First-principles data

the reaction Rh(CH2CHCHCH2)(Cp)* → Rh(cyclo[CCHCHCHCH])(CH2CHCHCH2)* + H* on Rh(211) precovered with 7.9 O per nm², 1.78 nm² cell
functional: harmonic transition-state theory on r²SCAN+rVV10//rev-vdW-DF2
remark: the same calculation in rev-vdW-DF2 missed its lab check on clean surfaces' barriers; the surface itself rearranges; the layer rearranges into a higher form than its reference, and a lower one may exist; the slab's lower magnetic state isn't used; may be too fast, as any rise to the separated fragments isn't counted
log10 k_fwd (s⁻¹) at 200 °C: 6.8
log10 k_fwd (s⁻¹) at 300 °C: 8.0
log10 k_fwd (s⁻¹) at 400 °C: 8.8
common logarithm of the reaction probability per surface collision from the gas phase at 300 °C, layer blocking not included: 0.0

reaction Ti(CH3)Cp2* → Ti(CH3)(Cp)* + (Cp)* on N/Ti-terminated TiN(100)
functional: harmonic transition-state theory on optB88-vdW//rev-vdW-DF2
remark: the same calculation in rev-vdW-DF2 missed its lab check on barriers
log10 k_fwd (s⁻¹) at 200 °C: 11.7
log10 k_fwd (s⁻¹) at 300 °C: 11.9
log10 k_fwd (s⁻¹) at 400 °C: 12.1
log10 of the reverse reaction rate per site in s⁻¹ at unit coverages and 300 °C: 9.8